DFT results

Sc2YAlSi4O14 (space group C2) was studied in MS2 (remark: doubtful: the cell and its end members may not have kept one structure), where its energy relative to the composition-weighted average of ScYSi2O7 and ScAlSi2O7 in their C2 forms equals 27.52 meV/atom.